InSbO4 (P2/c); DFT (r2SCAN); mass density 6.89 g/cm^3; energy relative to the most stable decomposition products 10 meV/atom; energy of cohesion 4.43 eV per atom [expt.: InSbO4 (tetragonal, P42/mnm): density 6.89 g/cm³ (calculated from lattice parameters)]
trigonal PbAcI (P-3m1); r²SCAN+rVV10; mass density 7.49 g/cm^3; energy relative to the most stable decomposition products 161 meV/atom; energy of cohesion 3.84 eV per atom; N(E_F) 0.37 per eV per atom
double perovskite Ca2LuNbO6; DFT (r2SCAN); mass density 5.77 g/cm^3; energy relative to the most stable decomposition products -5 meV/atom; energy of cohesion 6.60 eV per atom
orthorhombic Mg2Hg (Pnma); DFT (r2SCAN); mass density 6.60 g/cm^3; energy relative to the most stable decomposition products -12 meV/atom; energy of cohesion 1.52 eV per atom; N(E_F) 0.34 per eV per atom
monoclinic Hf4Ge5Te3 (C2/m); DFT (r2SCAN); mass density 9.74 g/cm^3; energy relative to the most stable decomposition products 56 meV/atom; energy of cohesion 4.94 eV per atom; N(E_F) 0.21 per eV per atom
monoclinic CaAlSiN3 (Cc); DFT (r2SCAN); mass density 3.25 g/cm^3; energy relative to the most stable decomposition products -27 meV/atom; energy of cohesion 5.65 eV per atom [expt.: CaAlSiN3 (Cmc21): density 3.26 g/cm³ (Eu2+-activated phosphor)]
cubic AcAg (Pm-3m); DFT (r2SCAN); mass density 9.00 g/cm^3; energy of cohesion 3.47 eV per atom; N(E_F) 0.544 per eV per atom
trigonal Bi2Hf4N3 (P-3m1); DFT (r2SCAN); mass density 12.62 g/cm^3; energy of cohesion 6.20 eV per atom; N(E_F) 0.33 per eV per atom
hexagonal Ba4Al5 (P63/mmc); DFT-PBEsol; mass density 4.14 g/cm^3; N(E_F) 0.75 per eV per atom [expt.: density 3.88 g/cm³ (single crystal, measured density)]
tetragonal BaIr2Sn2 (I4/mmm), no spin; DFT-PBE; mass density 10.49 g/cm^3; energy of cohesion 4.97 eV per atom; N(E_F) 0.49 per eV per atom
MgHg2 (I4/mmm); DFT-PBE; mass density 10.34 g/cm^3; energy relative to the most stable decomposition products 14 meV/atom; energy of cohesion 0.75 eV per atom; N(E_F) 0.28 per eV per atom
Ni2AuSn4 (R-3m); DFT (r2SCAN); mass density 9.51 g/cm^3; energy relative to the most stable decomposition products -8 meV/atom; energy of cohesion 3.86 eV per atom; N(E_F) 0.36 per eV per atom